At the r2SCAN level, Ru substituting for Ge in chalcopyrite CdGeAs2 (space group I-42d) (1 in 8) shows a substitution energy of 0.90 eV. At the r2SCAN+SOC level, a lutetium substitutional on yttrium in orthorhombic MgP3Rh4Y2 (space group C222) (substitution level 1/6) (remark: doubtful: it includes the strain energy of another functional's geometry) shows a substitution energy of 0.25 eV. According to r2SCAN+D3(BJ)-ATM, a platinum substitutional on gold in orthorhombic AlAuTa2 (space group Immm) (substitution level 1/9) has a substitution energy of -1.05 eV. According to HSE06, Cd substituting for V in CaV2O6 (space group C2/m) (1 in 6) (remark: doubtful: it includes the strain energy of another functional's geometry) has a substitution energy of 11.85 eV. According to HSE06, a magnesium substitutional on copper in tetragonal CuNa5O2S (space group P4/mmm) (substitution level 1/4) (remark: doubtful: it includes the strain energy of another functional's geometry) has a substitution energy of -0.29 eV. At the MACE-MPA-0 (machine-learned potential) level, a copper substitutional on palladium in rhombohedral Pd3Se8 (space group R-3) (substitution level 1/9) shows a substitution energy of 0.71 eV. According to PBEsol, Au substituting for Hg in K2HgSnSe4 (space group I-42m) (1 in 4) has a substitution energy of 1.36 eV. According to MACE-MPA-0+D3(BJ) (machine-learned potential), a gallium substitutional on mercury in monoclinic CdHg2S3 (space group C2) (substitution level 1/8) has a substitution energy of -0.83 eV. According to r2SCAN, Si substituting for Al (next to 4 As) in Ga2Al4N3As3 (space group P3m1) (1 in 12) has a substitution energy of 1.11 eV. According to HSE06, an indium substitutional on iridium in rhombohedral Al4IrNi2Ru (space group R-3m) (substitution level 1/4) has a substitution energy of 4.00 eV. According to SevenNet-l3i5 (machine-learned potential), a gallium substitutional on tungsten in orthorhombic HfSiW (space group Pnma) (substitution level 1/8) has a substitution energy of 0.43 eV. At the HSE06 level, an antimony substitutional on tellurium in tetragonal MnPd2Te4 (space group I4_1/amd) (substitution level 1/16) (remark: doubtful) shows a substitution energy of 0.12 eV. According to PBEsol, a lead substitutional on gallium in tetragonal GaRu5Ti4 (space group P4/mmm) (substitution level 1/4) (remark: doubtful) has a substitution energy of 2.23 eV. At the r2SCAN level, a hafnium substitutional on strontium (11-fold site) in hexagonal Bi2PtSr6 (space group P-62m) (substitution level 1/18) shows a substitution energy of 2.56 eV. According to SCAN, Cd substituting for Zn in ZnSnSb2 (space group I-42d) (1 in 8) (remark: doubtful: it includes the strain energy of another functional's geometry) has a substitution energy of 0.12 eV. At the PET-OMat-S (machine-learned potential) level, a hafnium substitutional on magnesium in chalcopyrite magnesium germanium phosphide (substitution level 1/8) shows a substitution energy of 0.92 eV.